DFT results

At the ωB97M-V//r²SCAN+rVV10 level, H2 adsorbed on hydroxylated monoclinic ZrO2(-111), with 4.5 bridging OH per nm², carrying the product of MoCl5 → MoCl4* + Cl* (1.33 nm² supercell) (remark: not checked against measurements; the precursor's own reaction is doubtful; the reference surface relaxed to a lower form) shows a ΔE_ads for the molecularly adsorbed state (negative = stable) of -0.14 eV.
According to transition-state theory on r²SCAN+rVV10, (cyclopentadienyl)trimethoxohafnium adsorbed on TiN(100) (clean surface) (in-plane cell area 1.16 nm², pressure of the gas 10 Pa) (remark: not checked against measurements; crowded by its periodic images) has a log10(equilibrium coverage) of the molecularly adsorbed species at 250 °C, as a fraction of sites and with reactions neglected of 0.0.
At the r²SCAN+rVV10 level, a B atom (in B2H6; bonded to 4 H, and to Ta of the surface) of reacted B2H6 (rearranged) on TaN(100) (cubic, clean, distorted) (θ = 0.65 nm⁻²) (remark: the thin slab distorts; the surface is metastable, as it has a lower form; other products may be lower) shows a B-H bond length (min) of 1.19 angstrom, a distance from B to its farthest bonded H neighbor of 1.29 angstrom, a B(adsorbate)-Ta(surface) bond distance of 2.92 angstrom and a z coordinate relative to the highest non-hydrogen atom of the slab without adsorbate of 2.3 angstrom.
According to a mean-field microkinetic model on optB88-vdW//rev-vdW-DF2 (worse than guessing on published processes), thermal ALD of TiSi2 on Si-terminated C54-TiSi2(111) from Ti(N(CH3)2)2Cl2, then Si3H8 (doses: 10 Pa for 2 s then 100 Pa for 10 s, with 5 s purges) (remark: this model missed its lab check; growth from the precursor alone may be false; the model has no sink for the precursor's carbon, so any that stays limits growth; some by-products' volatility is assumed; saturation is unsure, as dense layers rebuild the surface; no growth of TiSi2, with solid SiC favoured; that may be false, as this functional puts deposition too far uphill; the precursor alone deposits more if its residues can form a compound) has a net areal density of Si atoms added per cycle at 300 °C of 0.077 atoms/nm² and a net areal density of Ti atoms added per cycle at 300 °C of 0.038 atoms/nm².
According to r²SCAN+rVV10, gadolinium-doped wurtzite GaN (16.7% of cation sites) ((0001) film, -3% biaxial strain, Ga₄₀Gd₈N₄₈ SQS cell, homogeneous polarization switching via the h-BN-like structure) has a P_s = ΔP/2 along the c axis of 134.7 μC cm⁻², an anion switching displacement relative to the cations (mean) of 1.391 angstrom and an anion effective charge Z_eff averaged over its displacement of -2.87 e.
According to DFT-r2SCAN, a Zn atom (with a share of the trapped electrons; neighbours O at 1.98, 1.99 and 2.17 Å; nearest metal In at 2.57 Å; 1.68 Å from the defect) at an O vacancy (charge 0; the missing O was bonded to 3 In and 1 Zn; nearest metals In at 1.7 Å, Zn at 1.7 Å, In at 2.3 Å, In at 2.6 Å and Ga at 3.6 Å) in amorphous InGaZnO4 (remark: a learned potential made the glass) has a sphere-projected s population difference for the same atom (defective minus defect-free) of 0.08.
According to r²SCAN-D4//PBE0-D3(BJ), the gas-phase reaction Zr(nBu)(NMe2)3 → ZrH(NMe2)3 + C4H8 (C4H8: 1-butene) (remark: not checked against measurements) has a heat of reaction at 298 K (ΔH, negative if exothermic) of 111.9 kJ mol⁻¹.
According to r²SCAN+rVV10//rev-vdW-DF2, SiBr₂Cl adsorbed on the (110) facet of Mo₃Si with Si as the terminating layer (remark: the same calculation in rev-vdW-DF2 missed its lab check) has a formation energy w.r.t. HCl(g) + SiH₄(g) + HBr(g) + H₂(g) of -3.98 eV.
At the r²SCAN+rVV10 level, SiMe3(NHSiMe3) adsorbed on bare AlN(10-10) (intact molecule, surface coverage 0.59 nm^-2) (remark: at best metastable, as a reacted form is lower in r2SCAN+rVV10) shows an E_def(surface) of 0.37 eV, a ΔE_def of the adsorbate of 0.81 eV, an interaction energy between the deformed adsorbate and the deformed surface of -3.35 eV and a nonlocal dispersion contribution to the adsorption energy of -0.70 eV.
According to ωB97M-V//ωB97X-D3(BJ), the gas-phase dissociation n-C3F7OCH3⁺ (in loosely held pieces) → CF3CF2CF2OCH2 + H⁺ (parent molecule: heptafluoropropyl methyl ether) (remark: not checked against measurements) has an energy of dissociation at 0 K of 6.76 eV.
At the r²SCAN+rVV10 level, the band of the Si-P stretch of PH2 bonded to Si (mixed with the motion of the slab's own bonds; one mode per cell) at the reacting site after the step PH3(g) → PH2* + H* (at an adatom and the nearest rest atom (bare Si and bare Si)) on clean Si(111)-2×2 with adatoms (cell area 1.5 nm²) (remark: the product may have lower forms) shows a harmonic frequency ω of 461 1/cm and a harmonic wavenumber after deuteration (H → D) of 448 1/cm.
According to DFT-r2SCAN, bcc Mo Σ5 (001) twist grain boundary containing Al (solute at its minimum-energy site, area per solute 0.99 nm²) has a closest Al-Mo separation at the solute atom of 2.56 angstrom and a Voronoi atomic volume of segregated Al of 15.7 Å^3.